First-principles data

Task: estimate the transition-state theory on r²SCAN+rVV10 result for the reaction C2H5O* → C2H4O + H* at a full inhibitor layer of ethanol (bound by EtOH → C2H5O* + ½ H2; 6.7 per nm²) on bare tungsten(110) (cell footprint 1.48 nm²) (remark: this method missed its lab check on layers' densities and losses; the loss may only thin the layer; with estimated vibrations).
Answer: log10 of the site-normalised net rate (s⁻¹) at 150 °C, parallel reactions not considered 0.0, log10 of the site-normalised net rate (s⁻¹) at 250 °C, parallel reactions not considered 3.3, log10 of the site-normalised net rate (s⁻¹) at 350 °C, parallel reactions not considered 5.5 and log10 of the site-normalised net rate (s⁻¹) at 450 °C, parallel reactions not considered 7.0

Task: estimate the transition-state theory on rev-vdW-DF2//r²SCAN+rVV10 result for the reaction Hf(NMe2)4 → C8H23HfN4* + H* (by C-H scission; Hf(NMe2)4 = tetrakis(dimethylamido)hafnium) at a full inhibitor layer of methanethiol (bound by MeSH → CH3S* + ½ H2; 6.3 per nm²), less one molecule per cell, on bare ruthenium(0001) (in-plane cell area 1.57 nm², pressure of the gas 10 Pa) (remark: not checked against measurements; assumes that the H is carried off; the inhibitors move aside, over an unknown barrier; with estimated vibrations).
Answer: log10 of the site-normalised net rate (s⁻¹) at 150 °C, parallel reactions not considered -8.8, log10 of the site-normalised net rate (s⁻¹) at 250 °C, parallel reactions not considered -8.4 and log10 of the site-normalised net rate (s⁻¹) at 350 °C, parallel reactions not considered -8.1

Q: What does transition-state theory on r²SCAN+rVV10 give for the reaction O-[C4H12NSi]* + Hf(NO3)4 → O-Hf(NO3)3* + [C4H12NSi]NO3 at a full inhibitor layer of bis(dimethylamino)dimethylsilane (bound by SiMe2(NMe2)2 + H* → SiC4H12N* + C2H7N; 2.1 per nm²) on amorphous SiO2 with 4.1 OH per nm² (1.45 nm² cell, gas at 10 Pa) (remark: not checked against measurements; one patch of a glass that a learned potential made; the slab has a lower form; with estimated vibrations)?
A: The log10 of the site-normalised net rate (s⁻¹) at 150 °C, parallel reactions not considered is -23.7, the log10 of the site-normalised net rate (s⁻¹) at 250 °C, parallel reactions not considered is -19.6 and the log10 of the site-normalised net rate (s⁻¹) at 350 °C, parallel reactions not considered is -16.8.

Task: estimate the transition-state theory on HSE06-D3(BJ)//r²SCAN+rVV10 result for the reaction O-H* + HfCp(NMe2)3 → O-Hf(C5H5)(NMe2)2* + HNMe2 (HfCp(NMe2)3 = (cyclopentadienyl)tris(dimethylamido)hafnium) at a full inhibitor layer of trimethoxy(propyl)silane (bound by Si(nPr)(OMe)3 + H* → SiC5H13O2* + CH4O; 2.5 per nm²) on amorphous HfO2 surface with an OH density of 6.7 nm⁻² (in-plane cell area 1.19 nm², pressure of the gas 10 Pa) (remark: not checked against measurements; from a constrained structure, not a true saddle; one patch of a glass that a learned potential made; the final products' energy is unknown; with estimated vibrations).
Answer: log10 of the site-normalised net rate (s⁻¹) at 150 °C, parallel reactions not considered -50.2, log10 of the site-normalised net rate (s⁻¹) at 250 °C, parallel reactions not considered -42.0 and log10 of the site-normalised net rate (s⁻¹) at 350 °C, parallel reactions not considered -36.4